DFT results

[PBE+U] monoclinic Sm2NiRuO6 (P21/c, No. 14): unit cell dimension a = 5.377 angstrom, cell length b = 5.814 angstrom, c-axis length = 9.337 angstrom, lattice parameter β (conventional cell) = 124.7 deg
[DFT (PBE)] hexagonal Cd3B2Ge3C2 (P-6m2, No. 187): heat of formation = 0.89 eV atom⁻¹
[MEAM (force field)] monoclinic MnFe3 (C2/m, No. 12), ε_biax = +1% in the (001) plane: atomic volume = 12.0 Å³/atom
[PET-OMat-S (machine-learned potential)] rhombohedral BaSnS2 (R-3m, No. 166), at the lattice parameters of PbSnS2: lowest zone-center optical phonon frequency (negative if imaginary) = 63.82 1/cm